Computed values

Formula	Space group	Method	Formation energy [eV/atom]	observed
orthorhombic CuY2O4	#64	r²SCAN	-2.97	-
Rb2NaYBr6	P21/c	r²SCAN+rVV10	-2.06	-
RbLiThSe3	Cmcm	r²SCAN+rVV10	-1.80	-
rhombohedral Hf3CrS6	#148	r²SCAN	-1.62	-
monoclinic IrCuBaO5	#15	r²SCAN+U	-1.42	-
rhombohedral Al4PtRu2Ni	#166	r²SCAN	-0.85	-
La2CuSi	P21/m	r²SCAN	-0.50	-
tetragonal pentamolybdenum trisilicide	-	r²SCAN	-0.40	formation enthalpy = -285 kJ/mol (298 K)
C7H7BF3KO	Pca21	r²SCAN+rVV10	-0.85	-
orthorhombic Al2ZrHf	#38	r²SCAN	-0.48	-
CsScAmSe5	Cmcm	r²SCAN+rVV10	-1.51	-
tetragonal magnesium indium selenide	#111	r²SCAN+rVV10	-0.91	-
monoclinic PaNaGeO5	#15	r²SCAN	-2.77	-
monoclinic TlRb2TeSe	#11	r²SCAN+rVV10	-0.94	-
hexagonal FeNbB	#189	r²SCAN	-0.51	-
Y2Pd14B5	I41/amd	r²SCAN	-0.47	-